Calculated properties

When the reaction Hf(CH3CN)* + 4 F* → Hf vacancy + HfF4(CH3CN)(g) at a top Hf atom (originally bonded to already come out onto the surface, 6.3 Å from its site, and has 6 F) on fluorinated (-111) surface of monoclinic HfO2 with 18.3 F atoms per nm² (1.31 nm² supercell with the surface rebuilt) is calculated with HSE06-D3(BJ)//r²SCAN+rVV10 (remark: not checked against measurements; the surface has many rebuilt forms, and lower ones may exist; the surface is metastable, as it has a lower form), the desorption energy of the etch product is 3.00 eV.
We ran r²SCAN+rVV10 on the reaction Ga(acac)* + 2 F* → GaF2(acac)(g) at the added Ga atom (originally bonded to 6 F) on (01-12) GaF3 with one additional GaF3 unit (A = 2.01 nm² per surface cell) (remark: not checked against measurements) and found that its desorption energy of the etch product is 2.81 eV.
We ran ωB97M-V//r²SCAN+rVV10 on the reaction Al(OiPr)* + 2 F* → Al vacancy + AlF2(OiPr)(g) at a top Al atom (originally bonded to 3 O and 3 F) on α-Al2O3(0001) slab with a fluorinated surface holding 15.3 F per nm² (A = 1.37 nm² per surface cell) (remark: not checked against measurements) and found that its desorption energy of the etch product is 4.97 eV.
We ran r²SCAN+rVV10 on the reaction Hf(CO)2* + 4 F* → Hf vacancy + HfF4(CO)2(g) at a top Hf atom (originally bonded to 6 F) on amorphous HfF4 (1.39 nm² cell) (remark: not checked against measurements; a state may be metastable; one site of one small amorphous model) and found that its desorption energy of the etch product is 3.04 eV.
We ran RPBE//r²SCAN+rVV10 on the reaction Zr(OCH3)4* → Zr vacancy + Zr(OCH3)4(g) at a top Zr atom (originally bonded to already come out onto the surface, 6.4 Å from its site, and has 6 F) on fluorinated (-111) surface of monoclinic ZrO2 with 18.0 F atoms per nm² (1.33 nm² supercell with the surface rebuilt) (remark: not checked against measurements; includes a rearrangement of the surface; the surface has many rebuilt forms, and lower ones may exist; the surface is metastable, as it has a lower form) and found that its desorption energy of the etch product is 0.21 eV.
When the reaction Hf(HCOO)4* → Hf vacancy + Hf(HCOO)4(g) at a top Hf atom (originally bonded to 6 F) on HfF4 (100) (A = 1.52 nm² per surface cell) is calculated with r²SCAN+rVV10 (remark: not checked against measurements; a state may be metastable), the desorption energy of the etch product is 4.89 eV.
When the reaction InCl3(DME)* + 3 H* (on O) → In vacancy holding 3 H + InCl3(DME)(g) (DME = 1,2-dimethoxyethane) at a top In atom (originally bonded to 5 O) on (111)-oriented bixbyite In2O3 with a clean surface (A = 1.78 nm² per surface cell) is calculated with rev-vdW-DF2//r²SCAN+rVV10 (remark: not checked against measurements; a state may be metastable; the last uptake includes an O atom's return to its site), the desorption energy of the etch product is 2.53 eV.
When the reaction Al(hfac)2* + F* → Al vacancy + AlF(hfac)2(g) at a top Al atom (originally bonded to 5 F) on (01-12) surface of α-AlF3 at its pentacoordinate site (A = 1.92 nm² per surface cell) is calculated with RPBE//r²SCAN+rVV10 (remark: not checked against measurements; a state may be metastable), the desorption energy of the etch product is -0.64 eV.
When the reaction Zn(HCOO)* + F* → Zn vacancy + ZnF(HCOO)(g) at a top Zn atom (originally bonded to 5 F) on ZnF2 (110) (A = 1.65 nm² per surface cell) is calculated with rev-vdW-DF2//r²SCAN+rVV10 (remark: not checked against measurements), the desorption energy of the etch product is 3.50 eV.
We ran RPBE//r²SCAN+rVV10 on the reaction Sc(Me2amd)3* → Sc vacancy + Sc(Me2amd)3(g) (Me2amd = N,N'-dimethylacetamidinate) at a top Sc atom (originally bonded to 5 F) on ScF3(100) surface at its five-coordinated site (A = 1.62 nm² per surface cell) (remark: not checked against measurements; a state may be metastable; includes a rearrangement of the surface; the vacancy's form may be peculiar to r2SCAN+rVV10) and found that its desorption energy of the etch product is 0.54 eV.
When the reaction Zn(hfac)* + F* → Zn vacancy + ZnF(hfac)(g) at a top Zn atom (originally bonded to 4 F and 1 O) on fluorinated (10-10)-oriented wurtzite ZnO, fluorine areal density 11.9×10¹⁴ cm⁻² (A = 1.34 nm² per surface cell) is calculated with RPBE//r²SCAN+rVV10 (remark: not checked against measurements; the surface is metastable, as it has a lower form), the desorption energy of the etch product is 0.02 eV.
We ran rev-vdW-DF2//r²SCAN+rVV10 on the reaction Zr(OCH3)* + 3 F* → Zr vacancy + ZrF3(OCH3)(g) at a top Zr atom (originally bonded to 6 F) on (100) surface of β-ZrF4 (A = 1.54 nm² per surface cell) (remark: not checked against measurements) and found that its desorption energy of the etch product is 2.98 eV.
When the reaction Cu(PMe3)2* + 2 Cl* → Cu vacancy + CuCl2(PMe3)2(g) at a top Cu atom (originally bonded to 4 Cl) on CuCl2 (001) (A = 1.67 nm² per surface cell) is calculated with HSE06-D3(BJ)//r²SCAN+rVV10 (remark: not checked against measurements; a lower magnetic state may exist; a state may be metastable; a structure isn't fully relaxed; another spin state is close in energy; includes a change of distant moments; its electronic state is in doubt), the desorption energy of the etch product is 2.13 eV.